α-Al2O3, Y–Zr complex (Y_Al–Zr_Al), lowest-energy configuration for each charge state; HSE06 (remark: the supercell may bias an open shell's anisotropy; its two charges lie on unlike sites or axes; not checked against measurements); (0/-1) charge transition level above the VBM at -1.5% hydrostatic volume change 7.019 eV; (0/-1) charge transition level above the VBM at +1.5% hydrostatic volume change 6.856 eV; thermodynamic transition level ε(0/-1) relative to the valence band maximum under -2% biaxial strain in the (001) plane 6.720 eV; thermodynamic transition level ε(0/-1) relative to the valence band maximum under +2% biaxial strain in the (001) plane 6.873 eV; CTL (0/-1) from the valence band edge at -1% strain, [100] uniaxial loading, most favourable orientation 6.883 eV; CTL (0/-1) from the valence band edge at +1% strain, [100] uniaxial loading, most favourable orientation 6.884 eV
GaAs, Si–Si complex (Si_As–Si_As), lowest-energy configuration for each charge state; HSE06 (remark: the pair may not be bound); (-1/-2) charge transition level above the VBM at -1.5% hydrostatic volume change 0.351 eV; (-1/-2) charge transition level above the VBM at +1.5% hydrostatic volume change 0.335 eV; charge transition level ε(-1/-2) relative to the VBM at -2% biaxial strain in the (001) plane, most favorable defect orientation 0.356 eV; charge transition level ε(-1/-2) relative to the VBM at +2% biaxial strain in the (001) plane, most favorable defect orientation 0.239 eV; CTL (-1/-2) from the valence band edge at -1% strain, [110] uniaxial loading, most favourable orientation 0.342 eV; CTL (-1/-2) from the valence band edge at +1% strain, [110] uniaxial loading, most favourable orientation 0.322 eV